In3Ga5P4As4 (Cm)
functional: r2SCAN meta-GGA
formation energy: -0.41 eV/atom